DFT results

Q: What does r2SCAN+rVV10 give for AuSn4Se2S [P2/m]?
A: The avg. Bader vol. (Au) is 26.4 Å^3, the avg. Bader vol. (Sn) is 21.7 Å^3, the avg. Bader vol. (Se) is 28.4 Å^3 and the avg. Bader vol. (S) is 25.1 Å^3.

Q: What does r2SCAN give for MgZrAu2Zn2 [P-3m1]?
A: The avg. Bader vol. (Mg) is 6.1 Å^3, the avg. Bader vol. (Zr) is 15.0 Å^3, the avg. Bader vol. (Au) is 26.9 Å^3 and the avg. Bader vol. (Zn) is 15.3 Å^3.

Task: estimate the r2SCAN+rVV10 result for Li(NH3)B3H8 [#9].
Answer: avg. Bader vol. (Li) 3.3 Å^3, avg. Bader vol. (B) 4.8 Å^3, avg. Bader vol. (N) 18.6 Å^3 and avg. Bader vol. (H) 8.8 Å^3

Task: estimate the r2SCAN result for MgCoRh2C [P4/mmm].
Answer: avg. Bader vol. (Mg) 5.4 Å^3, avg. Bader vol. (Co) 12.4 Å^3, avg. Bader vol. (Rh) 18.4 Å^3 and avg. Bader vol. (C) 7.6 Å^3

Q: What does r2SCAN give for intermetallic Sc2Mg2Ni3 [#166]?
A: The avg. Bader vol. (Sc) is 11.4 Å^3, the avg. Bader vol. (Mg) is 7.4 Å^3 and the avg. Bader vol. (Ni) is 25.9 Å^3.

Q: What does r2SCAN+rVV10 give for C11H18N4O2S2 [#2]?
A: The avg. Bader vol. (C) is 7.9 Å^3, the avg. Bader vol. (H) is 6.0 Å^3, the avg. Bader vol. (O) is 15.3 Å^3, the avg. Bader vol. (N) is 10.1 Å^3 and the avg. Bader vol. (S) is 26.1 Å^3.

Task: estimate the r2SCAN result for LiBeN (lithium beryllium nitride) [#14].
Answer: avg. Bader vol. (Li) 3.0 Å^3, avg. Bader vol. (Be) 1.7 Å^3 and avg. Bader vol. (N) 20.5 Å^3

Task: estimate the r2SCAN+U result for MnTaVO6 (manganese tantalum vanadium oxide) [#163].
Answer: avg. Bader vol. (Mn) 9.8 Å^3, avg. Bader vol. (Ta) 9.0 Å^3, avg. Bader vol. (V) 6.2 Å^3 and avg. Bader vol. (O) 12.5 Å^3

Q: What does r2SCAN+U give for β-BaVSi2O7?
A: The avg. Bader vol. (Ba) is 24.7 Å^3, the avg. Bader vol. (V) is 7.8 Å^3, the avg. Bader vol. (Si) is 2.7 Å^3 and the avg. Bader vol. (O) is 15.0 Å^3.

Task: estimate the r2SCAN result for Gd2Pd2O7 [Fd-3m].
Answer: avg. Bader vol. (Gd) 13.8 Å^3, avg. Bader vol. (Pd) 11.4 Å^3 and avg. Bader vol. (O) 11.9 Å^3

Task: estimate the r2SCAN result for α-Na2MoO4.
Answer: avg. Bader vol. (Na) 8.1 Å^3, avg. Bader vol. (Mo) 10.8 Å^3 and avg. Bader vol. (O) 16.5 Å^3

Task: estimate the r2SCAN result for Sr2In2Ge3 (strontium indium germanide) [#12].
Answer: avg. Bader vol. (Sr) 20.6 Å^3, avg. Bader vol. (In) 25.5 Å^3 and avg. Bader vol. (Ge) 33.6 Å^3

Q: What does r2SCAN+rVV10 give for Li2CaThCl8 [P-1]?
A: The avg. Bader vol. (Li) is 3.6 Å^3, the avg. Bader vol. (Ca) is 13.3 Å^3, the avg. Bader vol. (Th) is 20.2 Å^3 and the avg. Bader vol. (Cl) is 35.1 Å^3.

Q: What does r2SCAN+rVV10 give for C4H14CaN2O7 [#2]?
A: The avg. Bader vol. (Ca) is 11.9 Å^3, the avg. Bader vol. (C) is 6.3 Å^3, the avg. Bader vol. (O) is 16.9 Å^3, the avg. Bader vol. (N) is 13.8 Å^3 and the avg. Bader vol. (H) is 3.8 Å^3.

Q: What does r2SCAN give for intermetallic Zr4Rh [#87]?
A: The avg. Bader vol. (Zr) is 19.7 Å^3 and the avg. Bader vol. (Rh) is 25.1 Å^3.

Task: estimate the r2SCAN result for intermetallic CuAgAuZn3 [#11].
Answer: avg. Bader vol. (Cu) 13.6 Å^3, avg. Bader vol. (Ag) 16.1 Å^3, avg. Bader vol. (Au) 19.0 Å^3 and avg. Bader vol. (Zn) 13.6 Å^3